Q: What does MS2 give for Pt$_{4}$InGa [P$\bar{6}$m2, hexagonal]?
A: The density of states within about 0.2 eV of the Fermi level is 0.291 states/eV per atom.

Q: What does DFT-PBE give for CaLaTi2O6 [Fm-3m]?
A: The density of states within about 0.2 eV of the Fermi level is 0.267 states/eV per atom.

Task: estimate the DFT (LDA) result for Li$_{2}$AgSn [F$\bar{4}$3m, cubic] (at 5 GPa).
Answer: density of states within about 0.2 eV of the Fermi level 0.243 states/eV per atom and mean Fermi velocity 10.64 10⁵ m/s

Q: What does RPBE give for WN [P63mc] (started as wurtzite)?
A: The density of states within about 0.2 eV of the Fermi level is 0.671 states/eV per atom and the mean Fermi velocity is 4.015 10⁵ m/s.